{"formula": "tetragonal HfZrTi2O8", "sg": "I-4, No. 82", "xc": "PBE0", "remark": "doubtful: it includes the strain energy of another functional's geometry", "energy relative to the composition-weighted average of HfZr3O8 and HfTi3O8 in their I-42m forms [meV per atom]": -59.63}